Computed values

[r2SCAN meta-GGA] Al4ZnMgO8 in R3m, No. 160: energy of formation = -3.03 eV per atom
[r2SCAN meta-GGA] NiLuSi in P63/mmc, No. 194: energy of formation = -0.80 eV per atom
[HSE06 hybrid DFT] Zn2Ta2NF11 in C2/c: energy of formation = -2.81 eV per atom
[r2SCAN+U] PdFe8Ba7As16O44 in Pm, No. 6: energy of formation = -1.89 eV per atom
[r2SCAN meta-GGA] NbHf5S8 in Pm, No. 6: energy of formation = -1.62 eV per atom
[r2SCAN meta-GGA] Ni2AgO4 in P2/m, No. 10: energy of formation = -0.85 eV per atom
[r2SCAN+rVV10] Ag2GeTe2S in Cmc21, No. 36: energy of formation = -0.09 eV per atom
[r2SCAN meta-GGA] ZrWSi in P4/nmm: energy of formation = -0.58 eV per atom
[r2SCAN meta-GGA] W2MnKO8 in C2/c, No. 15: energy of formation = -2.27 eV per atom
[r2SCAN meta-GGA] AlBa2KO4 in Pnma, No. 62: energy of formation = -2.79 eV per atom
[r2SCAN meta-GGA] Ga2In2Ti7B8 in P-6m2, No. 187: energy of formation = -0.82 eV per atom
[r2SCAN meta-GGA] BeO in P42/mnm: energy of formation = -2.96 eV per atom [lab value: BeO (P63mc): formation enthalpy -609.4 kJ/mol (298 K)]
[r2SCAN meta-GGA] Ba2NdCu3O6 in P4/mmm: energy of formation = -2.09 eV per atom
[r2SCAN meta-GGA] Zn3SeS2 in Imm2, No. 44: energy of formation = -0.93 eV per atom
[r2SCAN meta-GGA] Re4V3Nb in I4/mmm, No. 139: energy of formation = -0.37 eV per atom
[r2SCAN meta-GGA] Mo3W10TaAs in P3m1, No. 156: energy of formation = 0.00 eV per atom